| crystal | symmetry | method | Drude plasma frequency for E ∥ a [eV] | ħω_p,b [eV] | ħω_p,c [eV] | free-carrier plasma frequency along the direction where it is highest [eV] |
|---|---|---|---|---|---|---|
| Nb3 S2 | #62 | r2SCAN+rVV10 | 1.85 | 3.62 | 1.39 | 3.62 |
| AuGeTe | P3m1 | r2SCAN+rVV10 | 7.76 | 7.76 | 7.22 | 7.76 |
| MgAu2 | I4/mmm | r2SCAN+rVV10 | 7.90 | 7.90 | 8.72 | 8.72 |
| Mg1 Rh2 | #62 | r2SCAN+rVV10 | 3.08 | 3.63 | 3.06 | 3.63 |
| Pd5Te | C2/m | r2SCAN+rVV10 | 3.53 | 3.91 | 2.95 | 3.91 |
| Bi2 K5 Sb2 | #12 | r2SCAN+rVV10 | 0.54 | 1.87 | 0.72 | 1.87 |
| Bi2 Cd1 | #58 | r2SCAN+rVV10 | 4.76 | 4.60 | 7.81 | 7.81 |